r²SCAN+rVV10 gives a-Te88Sb12 (remark: a learned potential made the glass) a density of 5.88 g/cm³.

r²SCAN+rVV10 gives a-GeO2-Ta2O5-TiO2 (molar ratio 75:19:6) (remark: a learned potential made the glass) a density of 5.047 g/cm³, a Young's modulus of 63.763 GPa, a mean coordination of the cations of 4.598, a mean bond length of 1.830 Å and a formation energy of -2.243 eV/atom.

r²SCAN+rVV10 gives a-Al2O3-Ta2O5-ZrO2-Sc2O3 (molar ratio 62.7:11.8:18.2:7.3) (remark: a learned potential made the glass) a density of 4.451 g/cm³, a Young's modulus of 138.503 GPa, a mean coordination of the cations of 5.058, a mean bond length of 1.905 Å and a formation energy of -3.282 eV/atom.

r²SCAN+rVV10 predicts that amorphous Ta95Zr5 oxide (remark: a learned potential made the glass) has a density of 7.464 g/cm³, a Young's modulus of 100.227 GPa, a mean coordination of the cations of 5.692, a mean bond length of 1.964 Å and a formation energy of -3.052 eV/atom.